Computed values

Formula	Space group	Case	Functional	Remark	Specific surface energy [J m-2]	expt.
Nb	-	(110) slab, 14.0 Å thick layer	WC	doubtful: it includes the strain energy of another functional's geometry	2.32	Nb (Im-3m): mean surface energy = 2.1 J/m² (high temperature, printed temperature unit doubtful)
ordered Hf0.5Ti0.5O2	P21/c	(001) slab, 10.4 Å thick layer	MACE-MPA-0 (machine-learned potential)	-	0.98	-
NiAs-type NiBi	-	(11-20) slab, 4.1 Å thick layer	PBEsol	-	0.71	-
Cd2ZnSe3	I-4m2	(100) slab, 8.5 Å thick layer	PBEsol	doubtful: it includes the strain energy of another functional's geometry	0.34	-
In2GaN2As	Imm2	(010) slab, 5.6 Å thick layer	PET-OMat-S (machine-learned potential)	-	0.87	-
Ti2CSi	P21/m	(100) slab, 4.7 Å thick layer	PET-OMAD-S (machine-learned potential)	-	1.59	-
ScInN2	R-3m	(11-20) surface, 8.2 Å film	PET-OMat-S (machine-learned potential)	-	1.93	-
GaSb	I-4m2	(100) surface, 8.2 Å film	PBE	-	0.40	-
Sr2HfSnO6	I4/m	(100) slab, 8.7 Å thick layer	PBE	-	1.14	-
Si3C2Ge	I-4m2	(100) surface, 6.5 Å film	PBEsol	-	1.35	-
ordered Zr0.5Ti0.5O2	P2/c	(001) slab, 7.6 Å thick layer	rigid-ion Morse (force field)	-	1.44	-
YTaO4	P21/c	(010) slab, 7.4 Å thick layer	RPBE	doubtful: it includes the strain energy of another functional's geometry	0.73	-
ordered Mg0.6Zn0.4O	Immm	(001) slab, 15.0 Å thick layer	PBE+D3(BJ)	doubtful: it includes the strain energy of another functional's geometry	2.54	-
ordered Cd0.8Hg0.2Te	I-4	(100) slab, 20.5 Å thick layer	PBEsol	-	0.48	-
Na3In2CoO6	C2/m	(010) slab, 4.7 Å thick layer	PBEsol	-	1.32	-
MoSiC2	P63mc	(11-20) surface, 4.7 Å film	r2SCAN	-	1.87	-
PtNiAl2	P21	(100) slab, 9.5 Å thick layer	MACE-MPA-0 (machine-learned potential)	-	1.44	-
Pt	Fm-3m	(001) surface, 3.9 Å film	PET-OMat-S (machine-learned potential)	-	1.82	Pt (Fm-3m): mean surface energy = 2.28 J/m² (at the melting point)
Co2NiGe	Fm-3m	(110) slab, 5.9 Å thick layer	PBEsol	-	1.99	-
InAlAsSb	R3m	(11-20) surface, 8.7 Å film	PBE	-	0.35	-
ordered Hf0.5Zr0.5Si2	Amm2	(010) slab, 5.5 Å thick layer	PET-OMAD-S (machine-learned potential)	-	2.06	-
PbCdSSe	R3m	(11-20) surface, 8.3 Å film	PBEsol	-	0.29	-
In2AlP2As	Imm2	(100) surface, 8.3 Å film	PET-OMat-S+D3(BJ) (machine-learned potential)	-	0.85	-
ordered Hf0.5Ti0.5N	P-6m2	(11-20) slab, 9.2 Å thick layer	PBE	-	2.54	-
HfZr2N3	I4/mmm	(110) slab, 6.8 Å thick layer	PET-OMAD-S (machine-learned potential)	-	1.43	-
Ga2AlAs2Sb	P3m1	(11-20) slab, 6.2 Å thick layer	LDA	doubtful: it includes the strain energy of another functional's geometry	0.77	-
rock-salt TaC	Fm-3m	(110) surface, 11.0 Å film	PBEsol	-	3.63	TaC (phase not stated): mean surface energy = 1.29 J/m² (1373 K)
BiS2	C2/m	(001) slab, 13.2 Å thick layer	WC	doubtful: it includes the strain energy of another functional's geometry	0.29	-
high-temperature clinoenstatite (MgSiO3)	C2/c	(001) slab, 9.8 Å thick layer	PBE+D3	doubtful: it includes the strain energy of another functional's geometry	1.33	-
C14 Laves phase BaMg2	-	(10-10) slab, 5.6 Å thick layer	PET-MAD-S 1.6 (machine-learned potential)	-	0.47	-
Mn2Fe2Co	Cm	(010) slab, 4.8 Å thick layer	PBEsol	doubtful	3.21	-
LaRhO3	Pnma	(100) slab, 8.6 Å thick layer	LDA	-	1.66	-